Simulation summary

When Ag_3 adsorbed on TMS-functionalized α-cristobalite SiO2(101) (2.4 O-TMS and 2.4 OH groups per nm²) (most stable configuration found, no reaction with the surface) is calculated with rev-vdW-DF2 (remark: the same calculation in r2SCAN+rVV10 missed its lab check; an atom lies within the surface; may include a change of the surface itself), the E_b/n relative to isolated adatoms (positive = attractive) is 0.88 eV and the ΔE for detaching one adatom to infinite separation on the surface is 0.83 eV. We ran r²SCAN on HSE06 geometries on a Tc atom occupying a Hf lattice site in monoclinic HfO2 (P21/c, #14) (charge -2, spin 1/2, about C1 symmetry, nucleus: Hf with 7 O at 2.00 to 2.25 Å, 3.28 Å from the atom with the most spin) (remark: hardly checked against measurements for such a metal; the isotropic part lacks core polarization) and found that its isotropic hyperfine coupling constant of ¹⁷⁷Hf is 7.25 MHz and its dipolar ¹⁷⁷Hf hyperfine coupling constant T (A∥ = a_iso + 2T) is 0.30 MHz. We ran rev-vdW-DF2 on NH2_ad on the NiAl(110) facet terminated by both Al and Ni and already bearing NH at a surface density of 6.4 nm⁻² (in-plane cell area 0.94 nm²) (remark: this method missed its lab check on clean surfaces) and found that its formation energy referenced to gas-phase NH3 and H2 is -0.45 eV and its shift in adsorption energy vs. the clean surface (positive if weaker) is 0.00 eV. When an Ag atom occupying a Ga lattice site in wurtzite GaN (P63mc, #186) (0 charge state, spin-1, near-Cs symmetry) is calculated with hybrid DFT (HSE06), the total spin-up minus spin-down population of the Ag atoms is 0.46 electrons, the total spin-up minus spin-down population of the Ga atoms is 0.00 electrons and the total spin-up minus spin-down population of the N atoms is 1.55 electrons. When an individual Ge atom on the (100) surface of Ir is calculated with r²SCAN+rVV10, the minimum adatom–Ir distance in the ground-state adsorption geometry is 2.51 Å, the Δz from the clean surface's topmost atom, at the most stable binding site is 1.63 Å, the Bader charge in the ground-state adsorption site is 0.44 e and the magnitude of the adatom's Hirshfeld magnetic moment (spin only) at the lowest-energy site is 0.00 μB. When Ga on a lattice site in Os (P63/mmc, #194) is calculated with DFT (r2SCAN) (remark: not checked against measurements), the solution energy of Ga relative to bulk Ga is 0.82 eV. When an O atom (bonded to 3 Ga; 2.98 Å from the defect) at interstitial H (charge +1; as a hydroxyl; nearest metals Ga at 2.5 Å, In at 2.6 Å, Ga at 2.6 Å, Ga at 2.7 Å and In at 2.8 Å) in amorphous In-Ga oxide (In:Ga = 1:1) is calculated with DFT (r2SCAN) (remark: such values missed their lab check; a learned potential made the glass; includes a lasting rearrangement of the glass), the ¹⁷O quadrupolar coupling constant C_Q is 5.38 MHz and the EFG tensor asymmetry is 0.45. We ran DFT (PBEsol) on diffusion of the interstitial Cu along the Σ5 (001) twist grain boundary in rock-salt TiN (remark: not checked against measurements) and found that its point-defect segregation energy from bulk TiN (negative if exothermic) is -7.19 eV. When further Al atom added to Rh(211) with an existing Al coverage of 5.6 atoms nm⁻² (in-plane cell area 1.07 nm²) is calculated with rev-vdW-DF2, the net Bader charge of the adsorbate is 1.05 e, the adsorption-induced work function change is -0.14 eV and the top harmonic vibrational frequency of the adsorbed species is 292 cm⁻¹. We ran r²SCAN+rVV10 on one Kr atom in amorphous InGaZnO4 (at one cell's bottleneck, centred 0.84 Å from the nearest atom of the undisturbed glass, closest contact Kr to Zn 2.53 Å) (remark: not checked against measurements; a learned potential made the glass; bonds of the glass change; the gas only turns or shifts at the saddle; one of the path's saddles is unconfirmed, so the barrier may be too low; a lower path may be missing) and found that its bottleneck energy of the easiest permeation path through the glass, relative to the permeant in vacuum is 5.01 eV, its activation energy for diffusion, from the most stable site to the top of the easiest path through the glass is 2.83 eV and its ΔZPE (permeation barrier) is 0.02 eV. We ran r²SCAN+rVV10 on a Cl atom (bonded to 3 Co of the surface) of the adsorbed product of the step AlCl3 → AlCl2* + Cl* on pristine Co(0001) (at a coverage of 1.19/nm²) (remark: the product may have lower forms) and found that its adsorbate–substrate bond distance d(Cl–Co) is 2.34 Å and its height along the surface normal, measured from the adsorbate-free slab's topmost heavy atom is 1.9 Å. When the reaction Ta-O + H2S → Ta-SH + H-O of one molecule with one Ta-O bond in Ta2O5 in non-crystalline form (single site chosen for a low-energy product: bond length 1.94 Å, Ta under attack with 6 O neighbors, departing O with 2 Ta neighbors and a bond angle of 133°) is calculated with PBE0-D3(BJ) on r²SCAN+rVV10 geometries (remark: barely checked against measurements; a learned potential made the glass; other bonds change too; probably about 0.2 eV too low, to judge by coupled cluster on molecules; the search is unsure in glasses with a metal; includes the molecule's move from another atom, where it may react more easily; the attacked bond doesn't fully break; a higher saddle may lie on the way), the ΔE‡ relative to the molecule's lowest minimum beside the bond is 3.64 eV. We ran HSE06-D3(BJ)//r²SCAN+rVV10 on the etch step HBr(g) → Br (on 1 Zr) + H (on 1 O) (HBr splitting its H-Br bond, starting over Zr and O) on hydroxylated m-ZrO2(001), bridging OH 7.5 nm⁻² (simulation cell of 1.07 nm²) and found that its computed initial thin-slab band gap including surface states is 5.52 eV, its position of the slab's highest filled level prior to reaction, with the vacuum level set to zero is -7.86 eV, its lowest unoccupied level of the slab relative to the vacuum level before reaction is -2.35 eV and its computed electronic band gap of the product-adsorbed thin slab, with surface states included is 4.69 eV. When an Ag atom occupying a Ga lattice site in ordered Ga0.25Al0.75P (P-43m, #215) (atomically ordered alloy) is calculated with r²SCAN with HSE06 band edges + a polaron self-interaction correction (remark: less sure for a partly filled d or f shell; may be too deep), the trap level E_t − E_v (−1/−2) is 1.38 eV and the trap depth E_c − E_t (−1/−2) is 0.92 eV. When the reaction Ru(acac)2(CO)2* + O* → Ru(acac)(CO)2* + CH3C(O)2CHC(CH3)O* on Ru(0001) precovered with 7.5 O per nm² (1.59 nm² cell, acac: acetylacetonate) is calculated with rev-vdW-DF2 (remark: this method missed its lab check on clean surfaces' barriers; the barrier may be too low, as DFT didn't follow the whole path; DFT didn't follow the whole path), the ΔE‡ from the separately adsorbed reactants is 2.31 eV. When the reaction Mo(CO)2* → Mo(CO)2(g) at the added Mo atom (originally bonded to 4 Mo) on Mo(110) with a single adatom (surface area of 1.75 nm² per cell) is calculated with rev-vdW-DF2//r²SCAN+rVV10 (remark: not checked against measurements; a state may be metastable), the energy to desorb the etch product is 7.08 eV.